{"formula": "clean Cu(100)", "case": "recoil ejection of Cu from the surface, kick 25° from the outward normal at a random open azimuth to the Cu atom, which has 8 Cu-Cu bonds to the surface and is outermost, 1.01 nm² cell at 0 K, one trajectory after a recoil of 6.872 eV", "xc": "r2SCAN molecular dynamics", "remark": "may be off, as the trajectory didn't conserve energy well", "upward displacement of the Cu atom at 117.27 fs [Å]": 3.55, "upward displacement of the Cu atom at 146.77 fs [Å]": 4.05, "upward displacement of the Cu atom at 177.78 fs [Å]": 4.51}
{"formula": "monoclinic Ga2O3", "case": "Se at the O position (Se_O), on the O site with 4 Ga neighbours at a mean 2.01 Å, net spin 0 μB at charge +4 and 1 μB at charge +3, in a metastable form at charge +3", "xc": "DD-r2SCAN", "remark": "it has rearranged away from the named sites; one charge is never the lowest (negative U); an unsure charge correction; the host also self-traps holes; such values missed their lab check", "classical (Franck-Condon) emission energy for radiative hole capture at charge +3 [eV]": 0.75}
{"formula": "non-crystalline In–Ga–Zn oxide with [In]:[Ga]:[Zn] = 3:1:2", "case": "Zn atom (bonded to 4 O; 3.98 Å from the defect) at an O vacancy (charge 0; the missing O was bonded to 4 In; nearest metals In at 2.0 Å, In at 2.1 Å, In at 2.2 Å, In at 2.6 Å and Ga at 3.5 Å)", "xc": "r2SCAN", "remark": "not checked against measurements; a learned potential made the glass; includes a lasting rearrangement of the glass; with the core hole its sign may differ", "initial-state Zn 1s core-level binding energy shift relative to the Zn average in the defect-free film [eV]": -0.17, "initial-state Zn 1s core-level binding energy shift relative to the same atom in the defect-free structure [eV]": 0.19}
{"formula": "amorphous In-Ga-Zn oxide (In:Ga:Zn = 2:1:3)", "case": "O atom (neighbours Zn at 2.00 Å (which has 4 O), In at 2.05 Å (5 O), In at 2.13 Å (6 O), Zn at 2.18 Å (5 O)), defect-free, quenched sample 6, 1 eV broadening, energy scale calibrated to ZnO's measured peak", "xc": "r2SCAN with a full core hole", "remark": "not checked against measurements; a learned potential made the glass", "peak absorption cross section at the oxygen K edge (1st peak out of 2) [Mb]": 1.06, "O K-edge XANES peak height (absolute cross section, 2nd of 2 peaks) [Mb]": 1.21}
{"formula": "hydroxylated monoclinic ZrO2(-111), with 4.5 bridging OH per nm²", "case": "surface Zr atom (bonded to 6 O, and to C of the adsorbate; 1.2 Å below the adsorbate-free surface's top heavy atom) beside intact adsorbed MgCp2, coverage 0.75 per nm²", "xc": "HSE06 ΔSCF on r2SCAN+rVV10 geometries", "remark": "its lab check passed, but had no case like this; partly dissociated, with a bond stretched by over 18%; a bond of the surface opens; less sure, as electrons probably drifted into a level that the hole pulls down; less sure for a transition metal in a compound", "Zr 3d5/2 CLS relative to the substrate component [eV]": 0.11}
{"formula": "non-crystalline In–Ga–Zn oxide with [In]:[Ga]:[Zn] = 1:1:2", "case": "O atom (neighbours Ga at 1.85 Å (which has 4 O), Zn at 1.90 Å (4 O), Ga at 1.93 Å (3 O); 3.07 Å from the defect) at an O vacancy (charge 0; the missing O was bonded to 1 Ga and 2 Zn; nearest metals Zn at 1.6 Å, Ga at 1.6 Å, Zn at 2.1 Å, Zn at 3.3 Å and Ga at 3.3 Å)", "xc": "HSE06 ΔSCF on r2SCAN geometries", "remark": "not checked against measurements; a learned potential made the glass; includes a lasting rearrangement of the glass", "O 1s core-level binding energy shift relative to the O average in the defect-free film [eV]": -0.04}
{"formula": "Si2H6 on bare C-type (bixbyite) Y2O3(111)", "case": "coverage 0.52 per nm², intact", "xc": "HSE06-D3//r2SCAN+rVV10", "remark": "not checked against measurements; at best metastable, as a reacted form is lower in r2SCAN+rVV10", "adsorption energy (negative if bound) [eV]": -1.67}
{"formula": "Si0.5Ge0.5(100)-2×1 with one H saturating the dangling bond of each dimer atom", "case": "etch step (*Ge)(*Si)Ge(OH)2 + H2O(g) → (*Ge)Ge(OH)3 + *SiH (H2O breaking the Ge-Si back bond; once the site has reacted with 1 H2O), at the Ge that starts bonded to O at 1.79, O at 1.80, Si at 2.40 and Ge at 2.44 Å, whose 2.40 Å bond breaks, 1.22 nm² cell", "xc": "rev-vdW-DF2//r2SCAN+rVV10", "remark": "not checked against measurements; one random arrangement of the alloy", "E_ads of the reactant (negative if bound) [eV]": -0.48, "product energy relative to the separated reactants [eV]": 0.05}
{"formula": "N on O's site near the interface of amorphous HfO2 on amorphous InGaZn4O7", "case": "6.5 Å into the amorphous InGaZn4O7 from interface 2, at a site bonded to 1 Ga + 1 In + 2 Zn", "xc": "HSE06", "remark": "one site in one model; this method missed its lab check", "isotropic HFCC (14N) of the atom with the largest spin population, charge state +4 [MHz]": 15.5}
{"formula": "gas-phase oxidative addition Rh(MeCp) + HBr → RhH(MeCp)Br", "xc": "PW6B95-D3(BJ)//ωB97X-D3(BJ)", "remark": "the same calculation in ωB97M-V missed its lab check on transition metals' reaction enthalpies", "ΔH_r(T = 298 K) [kJ/mol]": -215.2}
{"formula": "AlH(CH3)2I on the θ-CuAl2(101) surface terminated by Al and Cu", "xc": "rev-vdW-DF2", "remark": "this method missed its lab check; a bond is so stretched that an adsorbate may be little more than its pieces; some starts fell apart, so it may be short-lived", "ΔE_f [Al(s), CH4(g), HI(g), H2(g) reference] [eV]": -1.29}
{"formula": "HfO2", "sg": "No. 29", "case": "C at the O position (C_O), on the O site with 4 Hf neighbours at a mean 2.18 Å, net spin 1 μB at charge +5 and 0 μB at charge +4", "xc": "r2SCAN", "remark": "it has rearranged away from the named sites; one charge is never the lowest (negative U); an unsure charge correction; a lower structure may be missing; such values missed their lab check", "lattice relaxation energy in charge state +5, starting from the relaxed structure of charge state +4 [eV]": 1.39, "Huang–Rhys factor for lattice relaxation after the charge-state change +4 → +5, evaluated in charge state +5": 32, "effective vibrational quantum ħΩ at charge +5 along the generalized coordinate Q between charge states +5 and +4 [meV]": 39, "lattice relaxation energy in charge state +4, starting from the relaxed structure of charge state +5 [eV]": 1.59, "Huang–Rhys factor for lattice relaxation after the charge-state change +5 → +4, evaluated in charge state +4": 34, "effective vibrational quantum ħΩ at charge +4 along the generalized coordinate Q between charge states +5 and +4 [meV]": 43}
{"formula": "reaction Rh(MeCp)(chd)(g) + 12 HCOOH(g) → Rh(s) + C6H6(g) + 18 CO(g) + 21/2 H2(g) + 6 H2O(g)", "case": "chd: 1,3-cyclohexadiene", "xc": "rev-vdW-DF2", "remark": "this method missed its lab check, putting depositions too far uphill", "electronic energy of reaction [eV]": 19.20, "Δ_rG at 200 °C, p_i = 1 bar for every gas [eV]": 0.84, "Δ_rG at 300 °C, p_i = 1 bar for every gas [eV]": -2.33, "Δ_rG at 400 °C, p_i = 1 bar for every gas [eV]": -5.51}
{"formula": "β-SiC", "case": "Al at the Si position complexed with a vacancy on the C sublattice (Al_Si–V_C), 3C polytype, charge 0, spin 1/2, about Cs symmetry, nucleus: Al with 3 C at 1.96 to 1.97 Å, part of the defect, 3.1 Å from the atom with the most spin", "xc": "r2SCAN on HSE06 geometries", "²⁷Al quadrupolar coupling constant [MHz]": 21.5, "net spin within the atom's Voronoi cell [electrons]": 0.019}
{"formula": "a shorted capacitor of wurtzite Al0.67Sc0.33N (0001) between Rh-ended RhAl(001) electrodes", "case": "8 cation planes thick, ordered alloy with zigzag chains of the rarer cation, CsCl-type RhAl strained to fit the film, abrupt single-domain model, polarized from bottom to top, with one N moved from the film's outermost layer into the electrode at the top interface, one per 83 Å², neutral cell, planes counted from the interface that the polarization points away from", "xc": "r2SCAN+rVV10", "remark": "not checked against measurements; the electrode is strained by up to 5.3%", "defect-induced band shift in cation layer 1 with respect to the Fermi level [eV]": 0.02, "defect-induced band shift in cation layer 2 with respect to the Fermi level [eV]": 0.02, "defect-induced band shift in cation layer 3 with respect to the Fermi level [eV]": 0.04, "defect-induced band shift in cation layer 4 with respect to the Fermi level [eV]": 0.06, "defect-induced band shift in cation layer 5 with respect to the Fermi level [eV]": 0.07, "defect-induced band shift in cation layer 6 with respect to the Fermi level [eV]": 0.10}
{"formula": "Mo2C", "sg": "No. 60", "case": "chlorine trapped by the carbon vacancy", "xc": "r2SCAN", "remark": "not checked against measurements; the lowest interstitial has a host atom off its site, which may take a high barrier to reach; in the undisturbed crystal it would dissolve less, bind to vacancies more strongly and perhaps move faster", "log10 of the vacancy concentration per host atom required to trap 50% of the Cl at 100 °C": -19.9, "log10 of the vacancy concentration per host atom required to trap 50% of the Cl at 400 °C": -11.1, "log10 of the vacancy concentration per host atom required to trap 50% of the Cl at 800 °C": -7.0}
{"formula": "a-In-Ga-O (cation ratio In:Ga = 1:2)", "case": "In atom (bonded to 6 O; 2.70 Å from the defect) at an O vacancy holding one H (charge -1; as H on metal; the missing O was bonded to 1 In and 2 Ga; nearest metals Ga at 1.5 Å, In at 1.6 Å, Ga at 2.3 Å, Ga at 3.3 Å and In at 3.4 Å)", "xc": "HSE06 on r2SCAN geometries", "remark": "such values missed their lab check, which had only other elements; a learned potential made the glass; metals trap two of the electrons, and in HSE06 such forms are almost never as stable as charge +1", "¹¹⁵In quadrupolar coupling constant C_Q [MHz]": -212}
{"formula": "diamond-cubic Ge", "sg": "No. 227", "case": "substitutional Pt (Pt_Ge), at the measured lattice, charge 0", "xc": "r2SCAN", "remark": "the ground state's spin is unsure", "Bader charge on a single Ge atom at 2.4 Å from the defect centre, the lower of 2 distinct values there [e]": 0.07, "3-atom average QTAIM charge for the higher-valued of 2 kinds of Ge site 2.4 Å from the defect centre [e]": 0.24, "Ge Bader charge averaged over 9 atoms located 3.9 Å from the center of the defect [e]": 0.00, "Ge Bader charge averaged over 3 atoms located 4.2 Å from the center of the defect [e]": -0.01, "QTAIM charge of a single Ge atom 4.9 Å away from the defect centre [e]": 0.00}
{"formula": "HfB2", "sg": "P6/mmm", "case": "Sn on Hf's site", "xc": "PBEsol on r2SCAN geometries", "remark": "not checked against measurements; may not be converged with the cell's size", "heat of solution of tin (references: bulk Sn and bulk Hf) [eV]": 7.06}
{"formula": "reaction AlH3(N(CH3)3)* → AlH2(N(CH3)3)* + H* on Al-terminated Al3Ta(110) precovered with 17.2 Al per nm²", "case": "1.4 nm² cell", "xc": "rev-vdW-DF2", "Al–H distance in the transition state, breaking bond [Å]": 2.48, "TS imaginary mode frequency with a frozen slab (absolute value) [cm^-1]": 264, "net adsorbate charge at the transition state from Bader analysis [e]": -1.24, "ZPVE correction to the forward barrier height [eV]": -0.05}
{"formula": "Si-I", "case": "substitutional N complexed with O in an interstitial position (N_Si–O_i), net spin 1 μB at charge 0 and 0 μB at charge -1", "xc": "HISS", "remark": "from an extrapolated curve; such barriers missed their lab check, and real ones can be far lower", "E_b,p (classical, CC diagram, q = -1 before capture) [eV]": 0.71}
{"formula": "the reaction MoO2I2* → MoOI2* + O* on Mo(321) precovered with 16.2 B per nm²", "case": "1.11 nm² cell", "xc": "harmonic transition-state theory on RPBE//rev-vdW-DF2", "remark": "it may split as it lands; the saddle has no imaginary mode on a rigid slab; the surface itself rearranges; the search may have missed a lower arrangement of the layer; may be too fast, as any rise to the separated fragments isn't counted", "log₁₀ of the forward rate constant k_f (s⁻¹) at 200 °C": 4.8, "log₁₀ of the forward rate constant k_f (s⁻¹) at 300 °C": 6.1, "log₁₀ of the forward rate constant k_f (s⁻¹) at 400 °C": 7.1}
{"formula": "reaction Ti(N(CH3)2)(NH3)(Cp)* → Ti(N(CH3)2)(Cp)* + NH3* on N/Ti-terminated TiN(100)", "xc": "rev-vdW-DF2", "Ti–N distance in the transition state, breaking bond [Å]": 2.75, "TS imaginary mode frequency with a frozen slab (absolute value) [cm^-1]": 53, "net adsorbate charge at the transition state from Bader analysis [e]": 0.10, "ZPVE correction to the forward barrier height [eV]": -0.02}
{"formula": "CF adsorbed on Pt(111)", "xc": "r2SCAN+rVV10//rev-vdW-DF2", "remark": "the same calculation in rev-vdW-DF2 missed its lab check", "formation energy relative to CH4(g), HF(g) and H2(g) [eV]": 1.09}
{"formula": "hydrogenated amorphous silicon carbide (SiC:H) with 42% H (modelled as Si40C44H60)", "case": "reaction Si-CH3 + HBr → Si-Br + CH4 of one molecule with one Si-CH3 bond, at one 1.89 Å bond picked for a low product, with the attacked Si bonded to 4 C, and the leaving C to 3 H and 1 Si at angles of 104°, 109° and 122° to the bond", "xc": "r2SCAN+rVV10", "remark": "barely checked against measurements; the glass is a bond-switching model; probably about 0.2 eV too low, to judge by coupled cluster on molecules; the highest of 2 saddles; a higher saddle may lie on the way", "reaction barrier measured from the free molecule and the empty glass [eV]": 1.62, "reaction barrier measured from the molecule's most stable state beside the bond [eV]": 1.91}
{"formula": "Mg/Ge co-doped rocksalt GaN with 8.33% Mg and 8.33% Ge on the cation sites", "case": "stress-free, one quasi-random Ga40Mg4Ge4N48 cell", "xc": "r2SCAN", "remark": "not checked against measurements", "lattice constant a [Å]": 4.223}
{"formula": "α-cristobalite SiO2(101) with 4.9 single silanols per nm²", "case": "band of the symmetric Si-C stretch of CH3 bonded to Si (mixed with the symmetric Si-O stretch of O bonded to two Si; one mode per cell) at the reacting site before the step O-SiMe3* + InMe3 → O-InMe2* + SiMe4 (earlier: SiMe3(NMe2) binds at O-H and loses NMe2 as HNMe2), 1.6 nm² cell", "xc": "r2SCAN+rVV10", "remark": "such values missed their lab check in r2SCAN+rVV10; less sure, as it couples to atoms that were held", "harmonic frequency [cm^-1]": 600, "harmonic frequency of the deuterated isotopologue (D replacing H) [cm^-1]": 545}
{"formula": "RhF6 adsorbate on RhSi(011) in the MnP structure type (axis setting b < a < c), Si-terminated and precovered with 10.1 F atoms per nm²", "case": "1.58 nm² cell", "xc": "r2SCAN+rVV10//rev-vdW-DF2", "remark": "the same calculation in rev-vdW-DF2 missed its lab check on clean surfaces; the surface itself rearranges; it may split as it lands; the layer has a lower arrangement that the search missed; may include a further rebuilding of the surface", "adsorption energy E_ads (negative = bound) [eV]": -6.51}
{"formula": "a-In-Ga-O (cation ratio In:Ga = 1:1)", "case": "O atom (neighbours Ga at 1.92 Å (which has 5 O), Ga at 2.05 Å (4 O), In at 2.19 Å (6 O), In at 2.21 Å (4 O); 2.43 Å from the defect) at an O vacancy holding one H (charge +1; as H on metal; the missing O was bonded to 1 In and 2 Ga; nearest metals Ga at 1.6 Å, In at 2.1 Å, Ga at 2.1 Å, In at 3.5 Å and Ga at 3.7 Å)", "xc": "r2SCAN", "remark": "not checked against measurements; a learned potential made the glass; without the cell's charged background, about 0.2 eV higher per unit of positive charge; with the core hole its sign may differ", "initial-state O 1s core-level binding energy shift relative to the O average in the defect-free film [eV]": 0.54, "initial-state O 1s core-level binding energy shift relative to the same atom in the defect-free structure [eV]": 0.74}
{"formula": "subsurface H_i in ZrSi2(021) (Si termination)", "case": "axes c < a < b, the most weakly bound atom of an adsorbed layer of 9.8 H atoms/nm² (6 per cell), with the others left on the surface, most stable site 2.58 to 5.16 Å deep", "xc": "r2SCAN+rVV10 on rescaled rev-vdW-DF2 geometries", "remark": "the same calculation in rev-vdW-DF2 missed its lab check on pure metals", "energy relative to the H adatom [eV]": 1.06}
{"formula": "CaF2", "sg": "No. 225", "case": "H in an interstitial position (H_i), net spin 1 μB at charge 0 and 0 μB at charge -1", "xc": "DD-r2SCAN", "remark": "one charge is never the lowest (negative U)", "(0/-) thermodynamic transition level above the valence band edge [eV]": 8.08, "(0/-) thermodynamic transition level below the conduction band edge [eV]": 4.68}
{"formula": "Re", "sg": "No. 194", "case": "Li substituting for Re at the I2 intrinsic stacking fault on (0001)", "xc": "r2SCAN", "remark": "not checked against measurements", "E_seg at the site nearest the fault plane, negative for binding [eV]": -0.054, "E_seg at the most stable site near the fault, negative for binding [eV]": -0.088}